Al₂GaAs₂P(11-20) (P3m1), 7.9 Å thick film / PBEsol / E_vac − E_CBM 4.3 eV
β-Ge₃N₄(0001) (P6₃/m), 7.8 Å thick film / HSE06@PBE / E_vac − E_CBM 4.9 eV
Al3P2As (Imm2), (010) surface, 17.6 Å film / PBE / E_vac − E_CBM 4.4 eV
Ag₂ReCl₆ (R-3), 2D form, 1-layer / rev-vdW-DF2 / E_vac − E_CBM 5.7 eV